Within PET-MAD-S 1.6+D3(BJ) (machine-learned potential), BaPbF4 (P4/nmm) is found to have a bulk modulus of 30 GPa. Cd2HgSeTe2 (I-4m2) was studied in Stillinger-Weber (force field), where its bulk modulus equals 46 GPa. NiAg3 (Pnnm) was studied in PET-OMat-S (machine-learned potential), where its bulk modulus equals 107 GPa. Within r²SCAN, Sn2CO6 (C2) is found to have a bulk modulus of 31 GPa. Within Stillinger-Weber (force field), ordered HgS0.5Se0.5 (P-4m2) is found to have a bulk modulus of 59 GPa. Within PET-OMat-S (machine-learned potential), Al8C3Ge3 (C2/m) is found to have a bulk modulus of 87 GPa. Within MEAM (force field), MnFe2Ni9 (P4/mmm) is found to have a bulk modulus of 182 GPa. Within PET-OMat-S+D3(BJ) (machine-learned potential), ordered AlSe0.5S0.5 (Cm) is found to have a bulk modulus of 31 GPa. Zn4WO7 (F-43m) was studied in PET-MAD-S 1.6 (machine-learned potential), where its bulk modulus equals 154 GPa. ordered YAl0.5In0.5N2 (R3m) was studied in MACE-MPA-0+D3(BJ) (machine-learned potential), where its bulk modulus equals 184 GPa. Pd3Co3Si2 (Pmmm) was studied in SevenNet-l3i5 (machine-learned potential), where its bulk modulus equals 184 GPa. Within MACE-MPA-0 (machine-learned potential), CdBeSSe (P3m1) is found to have a bulk modulus of 58 GPa. Na2ZnVO4 (P-6m2) was studied in SevenNet-l3i5 (machine-learned potential), where its bulk modulus equals 66 GPa. Within r²SCAN, Mn6FeNi (Pm-3) (remark: doubtful) is found to have a bulk modulus of 303 GPa. Within PET-MAD-S 1.6 (machine-learned potential), Sn5Si11 (Pm) is found to have a bulk modulus of 67 GPa. In the lab, Sn (Fd-3m) shows a bulk modulus of 42.6 GPa (α (diamond cubic)). α-Sn (Fd-3m) was studied in GGA-PBEsol, where its bulk modulus equals 42 GPa.